Calculated properties

## Bi$_{2}$CoMnO$_{6}$ (space group #146)
r2SCAN results
largest atomic magnetic moment: 2.58 μB
magnetization: 0.00 T

## KRu$_{2}$As$_{2}$ (space group #139)
r²SCAN+rVV10 results
magnetization M: 0.00 μB/atom

## Ca$_{3}$GdBi$_{3}$ (space group #198)
r2SCAN results
volume per atom: 31.7 Å³/atom

## CsTl$_{4}$BrCl$_{4}$ (space group #164)
r2SCAN results
magnetization M: 0.00 μB/atom